With r2SCAN+rVV10 shifted to the HSE06 gap, we obtain for monoclinic C₁₄H₁₀HgN₆S₂ in C2/c, #15 a principal refractive index at 589 nm (axis inclined 24° to c) of 1.85, a refractive index n at 30° from [100] (λ = 589 nm) of 2.04 and a refractive index n along [010] at λ = 589 nm of 2.10.

Calculations on orthorhombic Gd₂TeO₆ in P2₁2₁2₁, #19 with r2SCAN shifted to the HSE06 gap yield a refractive index n_a at 589 nm of 1.96, a refractive index n along [010] at λ = 589 nm of 1.94 and a n_c(589 nm) of 1.96.

With r2SCAN+U+rVV10 shifted to the HSE06 gap, we obtain for monoclinic NaTlMnCl₄ in P2₁/m, #11 a refractive index n along [010] at λ = 589 nm of 1.80, a refractive index n at 5° from [100] (λ = 589 nm) of 1.83 and a n(589 nm) nearly ⊥ ab of 1.87.

Calculations on monoclinic YCrO₃ in C2/c, #15 with r2SCAN+U shifted to the HSE06 gap yield a principal refractive index at 589 nm (axis inclined 30° to c) of 2.13, a refractive index n along [010] at λ = 589 nm of 2.14 and a refractive index n at 50° from [100] (λ = 589 nm) of 2.17.

Calculations on Ti3VSb2(PO4)6 in R3 with r2SCAN+U shifted to the HSE06 gap yield an ordinary index n_o at 589 nm (E ⊥ c) of 1.75 and a n_c(589 nm) of 1.55.

Calculations on monoclinic Bi₂CoMnO₆ in C2/c, #15 with r2SCAN+U shifted to the HSE06 gap yield a refractive index n_a at 589 nm of 2.81, a refractive index n along [010] at λ = 589 nm of 2.89 and a n(589 nm, E ⊥ ab) of 2.90.

With r2SCAN shifted to the HSE06 gap, we obtain for rhombohedral Li₃Tl₃PdO₈ in R3̄m, #166 an ordinary index n_o at 589 nm (E ⊥ c) of 2.53 and a n_c(589 nm) of 2.31.

With r2SCAN shifted to the HSE06 gap with spin–orbit coupling, we obtain for Na3Tl2I5 in R-3m an ordinary index n_o at 589 nm (E ⊥ c) of 2.20 and a n_c(589 nm) of 2.29.